Simulation summary

r²SCAN shifted to the HSE06 gap predicts that InCmS3 [Pmc21] has a calculated excess of the optical onset over the energy gap of 0.06 eV, a photon energy at which the direct absorption coefficient reaches 10 μm⁻¹ of 2.99 eV, an α<sub>dir</sub>(589 nm) of 0.00 per μm and a maximum theoretical PV efficiency for a 0.5-micrometer-thick absorber (direct absorption only) of 13.9 %.
r2SCAN predicts that TiNbZn<sub>4</sub> [Pmmm, orthorhombic] has a N(E<sub>F</sub>) of 0.51 per eV per atom.
r²SCAN+U predicts that Sr<sub>2</sub>YAlCr<sub>2</sub>O<sub>7</sub> [Ima2, orthorhombic] has a main component V<sub>zz</sub> of the EFG tensor at Sr of 3.53 ×10²¹ V/m², an EFG asymmetry parameter η at the Sr site of 0.46, an abs(C<sub>Q</sub>) for Sr of 26.0 MHz, a Sr NQR frequency ν<sub>NQR</sub> (highest line) of 4.26 MHz, a main component V<sub>zz</sub> of the EFG tensor at Y of -3.25 ×10²¹ V/m² and an EFG asymmetry parameter η at the Y site of 0.21.
r²SCAN+rVV10 predicts that Ba₂PbPaS₆ [P2₁/c] has an average volume per atom of 28.0 Å^3/atom.